PBEsol run on ordered Zr₀.₂₅Hf₀.₇₅Si (Pmm2) finished: volume = 17.1 Å³/atom
PBE run on ordered In₀.₇₅Ga₀.₂₅P (P4̄m2) finished: lattice constant a = 4.128 Å, lattice constant c = 11.72 Å, density = 4.472 g/cm³, mean distance to the nearest neighbour = 2.515 Å, shortest distance from P to its first shell of neighbours = 2.437 Å, longest distance from P to its first shell of neighbours = 2.569 Å
PBEsol run on BiSbSeTe₂, sheet, uniaxially strained in-plane by +1.6%, normal to a shortest lattice vector finished: mean electron effective mass = 0.09 m_e
rev-vdW-DF2 run on Sn₄C₃Ge (Pmm2) finished: formation energy = 0.84 eV/atom